Simulation summary

Compound & Space group & System & Theory & Cell volume per atom [Å^3/atom] \\
\hline
Ti$_3$Sn$_2$S$_5$Se$_5$ & P3m1 & - & HSE06+D3(BJ) & 20.8 \\
PbB$_2$HfSe$_6$ & R$\bar{3}$ & - & LAK & 26.2 \\
MoPd$_4$ & R$\bar{3}$m & +0.75% (0001) biaxial strain & SevenNet-0 (machine-learned potential) & 15.6 \\
La$_2$YO$_3$ & C2/m & - & PBEsol & 15.5 \\